Formula; Case; Functional; Remark; Result
Σ19 (331)[1-10] symmetric tilt grain boundary in rock-salt MgO; -; HSE; not checked against measurements; work of separation 2.05 J/m²
β-Sn (211) twin boundary; -; RPBE; "not checked against measurements; a lower structure may exist; the work of separation may be too high; the cut leaves faces that lie above the crystal's plain ones; may depend on the cell's size"; work of separation 0.62 J/m²
Σ73 (1 1 12)[1-10] symmetric tilt grain boundary in bcc Mo; -; r²SCAN; "not checked against measurements; may depend on the cell's size"; work of separation 5.32 J/m²
Σ3 [1-10] asymmetric tilt grain boundary with (77-5)/(-1 -1 11) boundary planes in fcc Ag; -; r²SCAN; "not checked against measurements; may depend on the cell's size"; work of separation 1.66 J/m²
interlayer of chlorine (8.1 atoms/nm²) sandwiched between two (111) surfaces of L1_2-ordered Al₃Sc; listed from the bottom up, close-packed rows parallel, the two leads twinned; RPBE; "the same calculation in r2SCAN missed its lab check; an idealized interface; the parted faces rebuild; a small or negative work is unsure; a lower structure may exist"; work of separation (at the weakest cut) -0.08 J/m²
the (201)[010] symmetric tilt grain boundary in rutile SnO2; -; GGA-PBEsol; "not checked against measurements; may depend on the cell's size"; work of separation 1.45 J/m²
Σ13 (320)[001] symmetric tilt grain boundary in rock-salt TiC; -; RPBE; not checked against measurements; work of separation 2.28 J/m²
Σ5 (210)[001] symmetric tilt grain boundary in bcc Fe; -; RPBE; not checked against measurements; work of separation 2.97 J/m²
Σ7 (41-50)[0001] symmetric tilt grain boundary in hcp Ru; -; GGA-PBEsol; not checked against measurements; work of separation 5.21 J/m²
the Σ9 (114)[1-10] symmetric tilt grain boundary in CsCl-type NiAl; -; GGA-PBEsol; not checked against measurements; work of separation 3.87 J/m²
Σ5 (110)/(7-10)[001] asymmetric tilt grain boundary in bcc W; -; GGA-PBEsol; not checked against measurements; work of separation 5.12 J/m²
Σ9(111)/(-1-15)[1-10] asymmetric tilt grain boundary of fcc copper; -; r²SCAN; "not checked against measurements; a lower structure may exist; may depend on the cell's size"; work of separation 2.71 J/m²